First-principles data

formula  space group  case  theory  remark  result  measured
rhombohedral Hf4N3  R-3m, rhombohedral  (10-14)-oriented surface  DFT-r2SCAN  -  surface energy σ 2.26 J m-2  -
trigonal ordered Mg0.5Cd0.5Se0.5S0.5  P3m1, trigonal  -  Boltzmann equation in r2SCAN+rVV10  -  wave-like tunneling fraction of the lattice thermal conductivity at room temperature from the Boltzmann transport equation with r2SCAN 0.71 %; lattice thermal conductivity anisotropy ratio κ_max/κ_min at room temperature (BTE, r2SCAN) 1.45; vdW-corrected r2SCAN phonon thermal conductivity κ_ph in the direction of poorest heat conduction at room temperature 7.00 W/(m K); ⟨Γ/ω⟩ (phonon BTE, r2SCAN, 300 K) 1.49 %; average lattice thermal conductivity at room temperature from the Boltzmann transport equation with r2SCAN 9.04 W/(m K)  -
tetragonal KNa8Tl4  I4/mmm, tetragonal  -  DFT-r2SCAN  -  formation enthalpy -0.11 eV atom⁻¹  -
rhombohedral VCo2Ni  R-3m, rhombohedral  -  DFT-PBEsol  -  density ρ 8.95 g/cm^3; energy above the convex hull of competing phases -4 meV atom⁻¹; N(E_F) 0.75 per eV per atom  -
orthorhombic Dy2HfS5  Pnma, orthorhombic  -  DFT-r2SCAN  -  bulk modulus 94 GPa  -
monoclinic ScMo2O6  P2_1/c, monoclinic  -  DFT-HSE06  -  V/N 11.3 Å³/atom  -
monoclinic CuPt2S4  P2/m, monoclinic  -  HSE06+D3  -  net spin moment 0.00 Bohr magnetons per atom  -
rhombohedral MgMnCl4  R-3m, rhombohedral  -  r2SCAN+U+rVV10  the magnetic order is undecided  maximum local magnetic moment 4.49 μ_B; magnetization 0.43 T; energetic preference for ferromagnetism over the lowest-lying alternative ordering 0.0 meV per magnetic atom  -
trigonal ordered Mg0.5Zn0.5Te0.5Se0.5  P3m1, trigonal  (01-13)-oriented surface  DFT-r2SCAN  perhaps lowered by a distortion  surface energy σ 0.54 J m-2  -
Y2AgAl3  R-3m  -  r2SCAN, for the best-conducting or the mean polarisation  above a zero of ε1 at 3.19 eV that is too damped to count  energy of the first plasmon for the polarisation of highest conductivity or averaged over polarisations 13.77 eV  -
C49 TiSi2  Cmcm  -  isotropic Eliashberg theory in r2SCAN  -  isotropic Eliashberg T_c 0.0 K  -
rhombohedral MgCoZr(PO4)3  R3c, rhombohedral  -  r2SCAN+U  without scattering by spins  BTE-calculated LTC along the a axis at room temperature using r2SCAN+U 1.51 W/(m K); κ_lat,b (300 K, BTE, r²SCAN+U) 1.51 W/(m K); phonon thermal conductivity in the c direction at room temperature from the BTE with r2SCAN+U force constants 1.27 W/(m K); phonon thermal conductivity κ_ph in the direction where it is highest, from the Boltzmann equation with r2SCAN+U at room temperature 1.51 W/(m K); average lattice thermal conductivity of the isotopically pure crystal at room temperature (BTE, r2SCAN+U) 1.44 W/(m K)  -
trigonal Ni4Nb2O9  P-3c1, trigonal  -  r2SCAN+U  -  Λ_50 (r2SCAN+U phonon BTE, 300 K) 55.5 nm; four-phonon contribution to the total scattering rate of heat-carrying phonons at room temperature (BTE, r2SCAN+U) 5.8 %  -
rhombohedral Bi3Sb  R3m, rhombohedral  -  vdW-DF-cx  -  V/N 33.6 Å³/atom  -
monoclinic CuCdAlTe3  Cc, monoclinic  -  DFT-r2SCAN  -  G 21 GPa; E 56 GPa  -
hexagonal SrAgGe  P-6m2, hexagonal  (10-12)-oriented surface  DFT-r2SCAN  perhaps lowered by a distortion  surface energy σ 0.64 J m-2  -
CdGaON  Pca21  -  r2SCAN+rVV10  -  bulk modulus 152 GPa  -
orthorhombic BaCdO2  Pnma, orthorhombic  -  DFT-r2SCAN  -  density ρ 6.91 g/cm^3; energy above the convex hull of competing phases -22 meV atom⁻¹; crystal binding energy relative to isolated atoms 4.25 eV atom⁻¹  -
CsCl-type CsAu  Pm-3m, cubic  -  DFT-r2SCAN  -  calculated VBM–CBM gap 1.31 eV  optical gap = 2.5 eV (strong excitonic absorption threshold, weaker absorption at lower energies, optical absorption)
ScRu4Ga3  Im-3m  (310) surface  DFT-r2SCAN  -  surface energy σ 2.16 J m-2  -
rhombohedral GaS  R-3m, rhombohedral  -  r2SCAN+rVV10  -  bulk modulus 36 GPa  GaS (P63/mmc): bulk modulus = 37 GPa
maslovite (BiPtTe)  -  -  r2SCAN+rVV10  -  density ρ 11.76 g/cm^3; energy above the convex hull of competing phases -14 meV atom⁻¹; crystal binding energy relative to isolated atoms 4.05 eV atom⁻¹; N(E_F) 0.47 per eV per atom  BiPtTe (maslovite, Pa-3): density = 11.81 g/cm³
cubic Rb2TlSbBr6  Fm-3m, cubic  -  r2SCAN+rVV10  -  V/N 39.5 Å³/atom  -
Ba4LaO5  I4  -  phonons alone in r2SCAN, at 300 K  -  conduction-electron mean free path at room temperature calculated with r2SCAN plus any correction for spin-orbit interaction 7.1 nm; phonon-limited electrical resistivity at room temperature (r2SCAN, including any spin-orbit correction) 49.33 μΩ-cm  -
orthorhombic Sr2Ni3Si2  Pmma, orthorhombic  -  DFT-r2SCAN  -  density ρ 5.09 g/cm^3; energy above the convex hull of competing phases 63 meV atom⁻¹; crystal binding energy relative to isolated atoms 4.30 eV atom⁻¹; N(E_F) 0.62 per eV per atom  -
orthorhombic Nd2O2(CO3)  Cmcm, orthorhombic  -  DFT-HSE06  4f levels left out  calculated minimum vertical gap between the valence and conduction bands 5.54 eV  -
orthorhombic NdGeSi  Imma, orthorhombic  (013)-oriented surface  DFT-r2SCAN  -  work function 4.19 eV  -
Li2VOF4  Cmcm  -  r2SCAN+U  the magnetic order is undecided  net spin moment 0.12 Bohr magnetons per atom  -
monoclinic Pr3Pd7As4  C2/m, monoclinic  -  DFT-r2SCAN  -  width of the hyperbolic energy window 0.00 eV; CIELAB chroma C*_ab 2; color coordinate L* 72; colour coordinate a* -1; color coordinate b* -1; minimum plasma energy over polarizations 2.18 eV  -
LaGaTe2  P21/m  -  DFT-r2SCAN  -  optical dielectric constant calculated with r2SCAN 13.83  -
monoclinic La5Te5S2  C2/m, monoclinic  (001)-oriented surface  r2SCAN+rVV10  -  surface energy σ 0.65 J m-2  -
orthorhombic KAlSb4  Pnma, orthorhombic  (001)-oriented surface  DFT-r2SCAN  may be polar  surface energy σ 0.46 J m-2  -